Computed values

Within rSCAN, the (10-10) surface of LiC6 (P6/mmm) (11.2 Å film) (remark: doubtful: it includes the strain energy of another functional's geometry) is found to have a γ_surf of 3.91 J/m^2.

a (100)-oriented SnAu2Te3 surface (Imm2) (slab thickness = 9.1 Å) was studied in PET-OMAD-S (machine-learned potential), where its γ_surf equals 0.20 J/m^2.